Computed values

| Crystal | System | Method | Remark | Log10 of the uptake rate on TiN(100) over that on Si3N4 (150 °C) | Log10 of the uptake rate on TiN(100) over that on Si3N4 (250 °C) |
|---|---|---|---|---|---|
| clean TiN(100) versus NH2/NH-terminated amorphous Si3N4 (4.3 and 4.3 nm⁻², respectively) | initial uptake of RuO4 after the inhibitor ethanethiol (100 Pa; a layer with a one-molecule gap in each cell wherever it stays), precursor pressure at the surface 10 Pa | transition-state theory on optB88-vdW//r2SCAN+rVV10 (no better than guessing on published processes) | r2SCAN+rVV10 missed its lab check on sticking probabilities; first steps on ideal surfaces, not a film's selectivity; one patch of a glass that a learned potential made; the slab has a lower form; this approach missed its lab check on selectivity; uptake on TiN(100) is rough | 7.9 | 7.3 |